Calculated properties

Q: What does r²SCAN give for Zr2PtN in Cmcm, No. 63?
A: The average interband ε₂ between 800 and 2500 nm is 29.